Calculated properties

Calculations on the (100) surface plane of HfVGa (P4/nmm) (3.7 Å thick film) with HSE06 hybrid DFT (remark: doubtful: it includes the strain energy of another functional's geometry) yield a surface energy γ of 2.2 J/m^2. With PET-OMat-S (machine-learned potential), we obtain for the (010) surface plane of RhPd5 (Cmmm) (11.6 Å thick film) a surface energy γ of 1.5 J/m^2.